Crystal & System & Functional & Remark & Result \\
\hline
α-cristobalite SiO2(101) with 4.9 single silanols per nm² & reaction O-AlMe2* + OH → O-AlMe(OH)* + Me (ligand's substitution by a radical; following O-H* + AlMe3 → O-AlMe2* + CH4; the grafted Al is bonded to one O and one OH of the surface), 1.63 nm² cell & r²SCAN+rVV10 & not checked against measurements; an electron probably moves on adsorption; the surface has already gained unpaired spins & activation barrier (from the adsorbed state) 0.12 eV \\
F-terminated Si(100)-(2×1) (one F per dimer atom) & etch step (*Si)CF3 + HF(g) → *SiF + CHF3(g) (HF breaking the last C-Si back bond; once the site has reacted with 2 F2; C in place of the reacting Si atom), 1.18 nm² surface cell & HSE06-D3(BJ)//r²SCAN+rVV10 with a ωB97M-V cluster correction & r2SCAN+rVV10 missed its lab check on barriers & activation barrier (from the adsorbed state) 2.06 eV; transition-state energy (relative to the separated reactants) 1.80 eV; overall barrier (largest rise from any state to a later one, desorption included) 2.06 eV \\
amorphous Si3N4 with 4.3 F and 4.3 NH per nm² & etch step (*N)2SiF2 + CF4(g) → (*N)SiF3 + *N(CF3) (CF4 breaking the Si-N back bond; once the site has reacted with 1 HF), at the Si that starts bonded to F at 1.58, F at 1.58, N at 1.72 and N at 1.74 Å, whose 1.72 Å bond breaks, 1.16 nm² cell & r²SCAN+rVV10 & this method missed its lab check on barriers; its edge-sharing tetrahedra may be unusually reactive; one patch of a glass that a learned potential made; one site of one small amorphous model; the surface is metastable, as it has a lower form & activation barrier (from the adsorbed state) 3.52 eV; transition-state energy (relative to the separated reactants) 3.19 eV; reverse barrier 4.14 eV; overall barrier (largest rise from any state to a later one) 3.52 eV \\
amorphous HfO₂ film surface with an areal OH density of 6.7/nm² & reaction EtI → I* + C2H5* (EtI = iodoethane), 1.19 nm² supercell & rev-vdW-DF2//r²SCAN+rVV10 & r2SCAN+rVV10 missed its lab check on barriers; one patch of a glass that a learned potential made & activation barrier (from the adsorbed state) 1.10 eV; transition-state energy (relative to the separated reactants) 0.39 eV \\
amorphous Al₂O₃ film surface with an areal OH density of 7.2/nm² & reaction phenol → OPh* + H* (by O-H scission), 1.11 nm² supercell & HSE06-D3(BJ)//r²SCAN+rVV10 & r2SCAN+rVV10 missed its lab check on barriers; a lower path may exist; includes a surface proton's move; one patch of a glass that a learned potential made; the slab has a lower form & activation barrier (from the adsorbed state) 0.91 eV \\
model native oxide of W: a-WO₃, 4.1 OH nm⁻² & reaction C3H9Si* + H2 → C3H10Si + H* at a full inhibitor layer of (dimethylamino)trimethylsilane (bound by SiMe3(NMe2) + H* → SiC3H9* + C2H7N; 2.7 per nm²), 1.46 nm² supercell & r²SCAN+rVV10 & this method missed its lab check on layers' densities and losses; a higher saddle may lie on the way; one patch of a glass that a learned potential made & activation barrier (from the adsorbed state) 2.31 eV; transition-state energy (relative to the separated reactants) 2.24 eV \\
otherwise clean Si(001)-2×1, with one Ge atom in the nearest like top site that isn't bonded to the site & reaction SiH2* → SiH* + H* (decomposition of an adsorbed fragment; the group's H moves to a surface Si atom that is two bonds from its site) bridging the two atoms of one dimer (Si and Si), 2.36 nm² cell & HSE06-D3(BJ)//r²SCAN+rVV10 & r2SCAN+rVV10 missed its lab check on barriers; the path was followed in a higher electronic state & activation barrier 1.20 eV; reverse barrier 1.06 eV \\
clean (110) facet of Mo & reaction Si(OH)(OtBu)3 → Si(OtBu)3* + OH* (Si(OH)(OtBu)3 = tris(tert-butoxy)(hydroxy)silane), 1.12 nm² supercell & r²SCAN+rVV10 & this method missed its lab check on barriers; crowded by its periodic images; the adsorbed molecule has a nearly broken bond & activation barrier (from the adsorbed state) 0.04 eV \\